Ba3GeAlSn2 (Imm2) | WC | computed energy gap: 0.0 eV
Ca2VO4 (Pbam), spins ferromagnetic | r2SCAN+rVV10 | computed energy gap: 1.0 eV
W2ReSSe5 (Cm, monoclinic), +3% isotropic strain within the (001) plane | r2SCAN+D3(BJ) | computed energy gap: 0.0 eV
La2NiGaO6 (C2/m, monoclinic), FM ordering | vdW-DF2 | computed energy gap: 0.0 eV
Hf2SnS5Se (P3m1, trigonal), -1.5% isotropic strain within the (0001) plane | r2SCAN+D3(BJ) | computed energy gap: 0.7 eV
IrSe2 (P4_2/mnm, tetragonal) | r2SCAN | computed energy gap: 0.0 eV [lab value: IrSe2 (orthorhombic, Pnma): optical gap 1.0 eV (polycrystal, p-type, approximate value)]
CaPdCl4 (I4/mcm) | PBEsol | computed energy gap: 0.7 eV
E-phase TiNiSi, uniaxially strained by -2% along [100] | r2SCAN | computed energy gap: 0.0 eV
LiNO3 (R-3c) | GW (G0W0@PBE) | computed energy gap: 6.8 eV
SnCdS2 (P-3m1, trigonal), at the lattice parameters of SnHgS2 | MVS | computed energy gap: 0.0 eV
Ru2CoAgAl6 (Amm2, orthorhombic), 20 GPa | r2SCAN+SOC | computed energy gap: 0.0 eV
LaAsS4 (I41/a) | HSE06 | computed energy gap: 1.3 eV